DFT results

r2SCAN+rVV10 gives an Au(001) coating on La-terminated La2SiO5(010) a spacing of 2.30 Å.

r2SCAN+rVV10 gives a NiAl(110) coating on SnO2(110) a spacing of 1.55 Å.

r2SCAN+rVV10 gives a Sr(111) coating on LaAlO3(11−20) a spacing of 1.78 Å.

r2SCAN+rVV10 predicts that a Pt(111) coating on Ta3N5(011) has a spacing of 1.47 Å.

r2SCAN+rVV10 gives a La(111) coating on β-gallia-structured Al2O3(100) a spacing of 2.60 Å.

r2SCAN+rVV10 gives a K(110) coating on ScN(001) a spacing of 3.08 Å.

r2SCAN+rVV10 gives an In(101) coating on NaTaO3(001) a spacing of 2.31 Å.

r2SCAN+rVV10 predicts that a Ta(110) coating on Y2Si2O7(110) has a spacing of 2.24 Å.

r2SCAN+rVV10 gives a Rh(001) coating on BaWO4(001) a spacing of 1.73 Å.

r2SCAN+rVV10 predicts that a Ti(0001) coating on Pt2Si(101) has a spacing of 1.97 Å.

r2SCAN+rVV10 gives Rh(111) on ReO3(110) (rhenium trioxide structure) a spacing of 1.72 Å.

r2SCAN+rVV10 predicts that a Ga(010) coating on Si2N2O(110) has a spacing of 2.01 Å.